Computed values

BaAgTeF (P4/nmm), (102) surface / r2SCAN+rVV10 / ionization energy: 3.88 eV
In3SbSe6 (001) surface (P-1) / r2SCAN+rVV10 / ionization energy: 5.54 eV
Ga2PbO4 (100) surface (Ama2) / r2SCAN / ionization energy: 6.53 eV
HfSeS (001) surface (P21/m) / r2SCAN+rVV10 / ionization energy: 6.16 eV
MnMgSiO4 (100) surface (Pnma) / r2SCAN+U / ionization energy: 4.64 eV
CuNH3Cl (110) surface (I213) / r2SCAN / ionization energy: 4.47 eV
ZrSiTe4 (Cmc21), (010) surface / r2SCAN+rVV10 / ionization energy: 4.86 eV
Lu2PbTe4 (001) surface (P2/m) / r2SCAN+rVV10 / ionization energy: 4.38 eV
As2SeS2 (0001) surface (R-3m) / r2SCAN+rVV10 / ionization energy: 5.88 eV
3R-InCuO2 (01-12) surface / r2SCAN / ionization energy: 4.91 eV
TcLa6O12 (21-31) surface (R-3) / r2SCAN / ionization energy: 4.22 eV
Sr3Sc2Ge3O12 (Ia-3d), (110) surface / r2SCAN / ionization energy: 5.28 eV
Sr2ZnSbP (Cmc21), (010) surface / r2SCAN+rVV10 / ionization energy: 2.85 eV
ZnLuKTe3 (010) surface (Cmcm) / r2SCAN+rVV10 / ionization energy: 3.35 eV
MgSnAsP (I212121), (102) surface / r2SCAN+rVV10 / ionization energy: 5.37 eV
PbY2Te4 (Pnma), (001) surface / r2SCAN / ionization energy: 5.32 eV